Task: estimate the ωB97M-V without VV10//ωB97X-D3(BJ) result for gaseous La(NHMe)3 (name: tris(methylamido)lanthanum) (remark: not checked against measurements).
Answer: isotropic static electronic polarizability 17.2 Å3

Task: estimate the ωB97M-V without VV10//ωB97X-D3(BJ) result for gaseous Zr(OMe)4(SMe2) (name: (dimethyl sulfide)tetramethoxozirconium) (remark: not checked against measurements).
Answer: isotropic static electronic polarizability 23.8 Å3